At the GGA-PBEsol level, neutral carbon at an interstitial site in Y₃N₂ [R3̄m, rhombohedral] (35-atom cell) shows an electronic density of states near the Fermi level (within about 0.4 eV) of 0.526 states/eV per atom. According to MACE-MPA-0 (machine-learned potential), Ta₂Pd(010) [Fmmm, orthorhombic] (12.8 Å film) has a surface energy of 2.19 J/m^2. At the r²SCAN level, MgNbGa₂ [P4/mmm, tetragonal] shows a unit-cell edge length a of 4.113 Å and a c-axis length of 3.890 Å. According to GGA-PBEsol, the (010) surface of Zr2O [Pnnm] (8.5 Å film) has an electron work function of 3.82 eV. According to BEEF-vdW, NbCu₂(101̄0) [P6₃/mmc, hexagonal] (12.5 Å film) has an electron work function of 4.32 eV. At the HSE level, a neutral zirconium-on-cobalt antisite (site 4 of 4) in Zr₃NbCo₈ [Cm, monoclinic] (36-atom cell) shows an electronic density of states near the Fermi level (within about 0.4 eV) of 0.742 states/eV per atom. According to DD-r2SCANH, fluorine at the chlorine position (3-fold site) in Na₂Mn₃Cl₈ [R3̄m, rhombohedral] (1 in 16) has a calculated widest band gap in the vicinity of the Fermi level of 6.648 eV, a calculated energy gap between occupied and unoccupied states of 6.648 eV, a net spin magnetization integrated over the cell of 30 Bohr magnetons and a highest spin magnetic moment among all atomic sites of 4.630 Bohr magnetons. At the MS-PBEl level, a neutral carbon vacancy (next to 4 Nb and 2 Ta) in HfTaNbC₃ [P4mm, tetragonal] (48-atom cell) shows an electronic density of states near the Fermi level (within about 0.4 eV) of 0.284 states/eV per atom.